am-InGaZnO₄ with a surface OH concentration of 6.9 per nm², surface Zn atom (bonded to 4 O, and to O of the adsorbate; 2.4 Å below the adsorbate-free surface's top heavy atom) beside the adsorbed product of the step O-AlCl2* + H2O → O-AlCl(OH)* + HCl (earlier: AlCl3 monomer binds at O-H and loses Cl as HCl), coverage 0.86 per nm²
functional: r2SCAN ΔSCF on r2SCAN+rVV10 geometries
remark: its lab check passed, but had no case like this; one small patch, and a learned potential made the glass; the surface is metastable, as it has a lower form; its calibration, in a metal, may not carry over; the product may have lower forms
Zn 2p3/2 BE (vs. E_vac of the adsorbate-free surface, one-point calibration to experiment): 1025.74 eV

fluorinated wurtzite ZnO(10-10), with 11.9 F per nm², surface Zn atom (bonded to 2 O and 2 F; 1.2 Å below the surface's top heavy atom; one of 4 alike)
functional: r2SCAN ΔSCF on r2SCAN+rVV10 geometries
remark: its lab check passed, but had no case like this; the surface is metastable, as it has a lower form; its calibration, in a metal, may not carry over
vacuum-referenced Zn 2p3/2 core-level binding energy calibrated against one experimental peak: 1028.17 eV

hydroxylated α-Al₂O₃(0001) slab carrying 15.3 bridging OH groups per square nanometer of surface, Zn atom (bonded to 2 C, and to O of the surface) of intact adsorbed ZnEt2, coverage 0.73 per nm²
functional: r2SCAN ΔSCF on r2SCAN+rVV10 geometries
remark: its lab check passed, but had no case like this; its calibration, in a metal, may not carry over
Zn 2p3/2 BE (vs. E_vac of the adsorbate-free surface, one-point calibration to experiment): 1026.01 eV

dimerized Si(100) (2×1) with a monolayer of H, one on each dimer atom, Zn atom (in CH3Zn; bonded to C, and to Si of the surface) of reacted ZnMe2 (split into CH3Zn (on Si) and CH3 (on Si)), coverage 0.85 per nm²
functional: HSE06 ΔSCF on r2SCAN+rVV10 geometries
remark: its lab check passed, but had no case like this; its calibration, in a metal, may not carry over; other products may be lower
Zn 2p3/2 BE (vs. E_vac of the adsorbate-free surface, one-point calibration to experiment): 1027.34 eV

Ir(111), with a quarter layer of O in fcc hollows (2×2), Zn atom (in C2H5Zn; bonded to C, and to 3 Ir of the surface) of reacted ZnEt2 (split into C2H5Zn (on Ir) and C2H5 (on Ir)), coverage 0.98 per nm²
functional: PBEsol ΔSCF on r2SCAN+rVV10 geometries
remark: its lab check passed, but had no case like this; its calibration, in a metal, may not carry over; other products may be lower
EB(Zn 2p3/2) (EF = 0, calibrated to one experimental line): 1020.90 eV